Computed values

compound  symmetry  functional  lowest zone-center optical phonon frequency (negative if imaginary) [cm⁻¹]
NbV4Rh  F-43m  DFT-PBEsol  117.4
Mn2AlAu  P4/mmm  PET-OMat-S (machine-learned potential)  132.1
BaMg2Ni3  P4/mmm  PET-OMat-S (machine-learned potential)  51.91
Zr3VIn2C2  P3m1  DFT-HSE06  65.97